Silicon-site zinc in quartz (SiO$_{2}$) (P3$_{2}$21, No. 154) (most favourable atomic arrangement for each defect charge) was studied in DFT-r2SCAN (remark: not checked against measurements), where its defect relaxation volume in charge state -1 at E$_{F}$ = E$_{VBM}$ equals 11.7 Å3 and its relaxation volume for q = -1, E$_{F}$ at the CBM equals -3.2 Å3.

gaseous HCl (name: hydrogen chloride) was studied in ωB97X-D3(BJ), where its Hirshfeld charge on Cl equals -0.13 e and its Hirshfeld charge on H equals 0.13 e.

wurtzite AlN with Zn on 16.7% of the cation sites and Zr on 16.7% of the cation sites ((0001) film at +3% biaxial strain, one quasi-random Al32Zn8Zr8N48 cell) was studied in DFT (LDA) (remark: not checked against measurements), where its static dielectric constant in the c-plane, strain-clamped equals 11.00 and its ε$_{zz}$ (static, z ∥ c) at constant strain equals 16.68.

Within ωB97X-D3(BJ), gaseous RuO2I2 (name: diiododioxoruthenium) is found to have a zero point energy (ZPE) of 0.221 eV, a lowest harmonic vibrational frequency of 76 cm⁻¹ and a largest harmonic wavenumber of 1073 cm⁻¹.

Within DFT-r2SCAN, the zinc-blende phase of Al$_{0.75}$Sc$_{0.25}$N in which zinc substitution for 6.25% of the cations is compensated by vacancies on 2.08% of the nitrogen sublattice (fully relaxed, single Al$_{33}$Sc$_{12}$Zn$_{3}$N$_{47}$ SQS) (remark: not checked against measurements) is found to have an energy above the wurtzite phase of 97.9 meV per formula unit.

Within r2SCAN+rVV10, SiMe3(NMe2) adsorbed on Si0.5Ge0.5(100)-(2×1), with one Cl on each dimer atom (coverage 0.82 × 10¹⁴ cm⁻², molecular state) (remark: one random arrangement of the alloy) is found to have a shortest adsorbate-surface N(ads)···Cl(surf) contact (non-bonded) of 2.99 Å.

Ti at the Σ9 (111)/(-1-15)[1-10] asymmetric tilt grain boundary in fcc Cu (one solute atom per 1.00 nm²) was studied in DFT-r2SCAN (remark: only its sign was checked against measurements), where its solute-induced change in the work of separation per solute atom in the Rice-Wang model, solute staying where cleavage leaves it (negative = embrittling) equals 0.57 eV and its change in the Griffith work of interfacial separation due to the solute (solute left at the site where cleavage finds it) equals 0.09 J/m^2.

Within ωB97M-V/SMD//B3LYP-D4, the intermediate in the aqueous cleavage of the Si-F bond of Si(SiH3)3-F (a cluster model of silicon after a halogen's etch) by OH⁻ (6 further explicit waters, etchant at 1 mol/L, associative path; at this point: adduct) is found to have a Wiberg bond order between the central Si and the leaving F of 0.33, an IAO atomic charge at the Si centre of 0.61 e, a partial charge on the leaving fluorine from intrinsic atomic orbital analysis of -0.70 e and a WBI of the newly formed Si–O bond of 0.50.

Within CCSD(T)//ωB97X-D3(BJ), the gas-phase dissociative electron attachment e⁻ + InCl3(NH3) → InCl2(NH3) + Cl⁻ (remark: not checked against measurements) is found to have a 0 K thermochemical limit for the reaction of 0.50 eV.

Within r2SCAN + spin-orbit coupling, orthorhombic Ca-Au-Sn compound CaAuSn (Imm2, No. 44) (r2SCAN-optimized geometry with lattice parameters a < b < c) is found to have a ballistic-limit conductance per cross-sectional area, current crossing the (111) plane of 0.269 ×10¹⁵ S/m².

Within r2SCAN+rVV10//rev-vdW-DF2, *SiHF$_{3}$ → *SiHF$_{2}$ + *F on t-MoSi$_{2}$(112) (tetragonal phase, Si-terminated) (remark: not checked against measurements) is found to have a reaction energy relative to isolated adsorbed species, without coadsorbate interactions of -0.88 eV.

the elementary step CHOH* → HCO* + H* at the Co/Si-terminated (110) surface of CoSi$_{2}$ was studied in r2SCAN+rVV10//rev-vdW-DF2 (remark: the same calculation in rev-vdW-DF2 missed its lab check), where its barrier height from the adsorbed reactant to the transition state equals 0.53 eV.